CsIrS2 (space group P63/mmc, No. 194) | PET-MAD-S 1.6 (machine-learned potential) | ΔEf -0.82 eV per atom
TaWMo4Al2 (space group R-3m), Hf substituting for Ta, 1 in 4 | r2SCAN+SOC | DOS near EF (about ±0.4 eV) 0.912 states/eV per atom
Cs2LiYI6 (space group Fm-3m, No. 225), neutral Vac(Li) center, 40-atom host supercell | r2SCAN meta-GGA | mean radial displacement of the defect's first coordination shell (positive outward) 0.023 Å | maximum host-atom displacement 0.038 Å
KLiBr2 (space group Cmcm), (010) surface, 7.2 Å film | mBEEF | VBM depth below vacuum 7.09 eV